Calculated properties

With HSE06@PBE, we obtain for ZrWO5 (Pmm2, No. 25) a calculated lowest direct bandgap of 3.463 eV.
With LDA, we obtain for CuAu-ordered In0.5Ga0.5Sb (+1% biaxial strain in the (001) plane) a volume of 30.6 Å^3/atom.
With r2SCAN, we obtain for Ba2ScTaO6 (P4/mmm, No. 123) (-3.6% biaxial strain in the (001) plane) a static k value of 159.2.
Calculations on SbB3O6 (C2, No. 5) with LAK yield a calculated lowest direct bandgap of 5.017 eV.
With PET-MAD-S 1.6 (machine-learned potential), we obtain for CsCuTiN2 (P-4m2, No. 115) an elastic stiffness coefficient c11 of 170.9 GPa, an elastic stiffness coefficient c12 of 77.83 GPa, an elastic stiffness coefficient c13 of 29.88 GPa, an elastic stiffness coefficient c33 of 115.4 GPa and an elastic stiffness coefficient c44 of -2.57 GPa.
With PBEsol, we obtain for hexagonal sodium antimonide (P63/mmc, No. 194) (-0.8% biaxial strain in the (0001) plane) an elastic strain energy of 0.697 meV per atom and an average in-plane stress (tensile positive) of -0.457 GPa.
With LDA, we obtain for manganese monosilicide (F-43m, No. 216) a formation energy from the elements of 0.97 eV atom⁻¹. Experiment gives MnSi (P213) a formation enthalpy of -60.7 kJ/mol (298 K).
Calculations on Mg2CdSn5O8 (Pm) with r²SCAN+D3(BJ) (remark: doubtful: the gap is so narrow that the bands may be inverted) yield a me* of 0.47 mₑ.
Calculations on IrPt3Si4 (Pm, No. 6) (-1.5% biaxial strain in the (001) plane) with MACE-MPA-0 (machine-learned potential) yield a volume of 14.8 Å^3/atom.
With PBEsol, we obtain for CdZn2O3 (I-4m2, No. 119) (remark: doubtful: the gap is so narrow that the bands may be crossed or inverted) a calculated VBM–CBM gap of 0.06 eV.
Calculations on Sr2HfRuO6 (I4/m) (-2% biaxial strain in the (100) plane) with MACE-MPA-0 (machine-learned potential) yield a volume of 13.0 Å^3/atom.
Calculations on BaTaTe3 (P63/mmc, No. 194) (at 4.5 GPa) with PBEsol yield a lattice parameter along the a axis of 7.432 angstrom, a c-axis length of 5.945 angstrom, a theoretical density of 8.187 g/cm3, a mean nearest-neighbour distance of 2.924 angstrom, a minimum distance from Ba to its nearest neighbors of 3.560 angstrom and a longest Ba–X distance (X = first-shell neighbor) of 3.721 angstrom.
With WC, we obtain for an ultrathin sheet of ZrSnSe4 (on the lattice of ZrSnS4) a workfunction of 5.57 eV.
With PBE+U, we obtain for Cs3RbFeO3 (P-1, No. 2) a lattice parameter along the a axis of 7.110 angstrom, a b of 7.112 angstrom and a c-axis length of 10.10 angstrom.
Calculations on ordered Sc0.5In0.25Al0.25N (Pmmm, No. 47) (at 5 GPa) with PBEsol yield a volume of 10.6 Å^3/atom.
With PBE, we obtain for hcp Y (P63/mmc) (-1.2% biaxial strain in the (0001) plane) (remark: without LO-TO splitting) a highest Γ-point phonon frequency of 144 1/cm.
With r2SCAN, we obtain for MgZr2N3Cl (P4/mmm) a formation energy from the elements of -1.65 eV atom⁻¹.
With PBE, we obtain for ordered MnS0.5Se0.5 (P21/m, No. 11) (on the lattice of Fe2SSe) a net magnetization of 0.01 μ_B/atom.
With rVV10, we obtain for Ge2Sc2Te5 (P-3m1) (remark: without LO-TO splitting) a highest Γ-point phonon frequency of 227 1/cm.
With PBE+D3(BJ), we obtain for BiSbSe3 (R3m, No. 160) (-1% uniaxial strain along [11-20]) a volume of 27.1 Å^3/atom.
Calculations on ordered Ga1.5Al1.5PN2 (Cm, No. 8) with HSE06@PBE yield a calculated VBM–CBM gap of 3.43 eV.
With MS2, we obtain for YTaAg3Ga3 (P-4m2, No. 115) (+1.5% biaxial strain in the (110) plane) a calculated VBM–CBM gap of 0.00 eV.
Calculations on La2PbS4 (I-42d, No. 122) (-3% uniaxial strain along [110]) with PBE yield a lattice parameter along the a axis of 8.805 angstrom, a c-axis length of 8.801 angstrom, a theoretical density of 5.978 g/cm3, a mean nearest-neighbour distance of 2.921 angstrom, a minimum distance from Pb to its nearest neighbors of 2.972 angstrom and a longest Pb–X distance (X = first-shell neighbor) of 3.254 angstrom.
Calculations on Ge6STe5 (P1) (+1.5% biaxial strain in the (001) plane, other dimensions held) with PBEsol yield a mh* (harmonic average over directions) of 0.187 mₑ.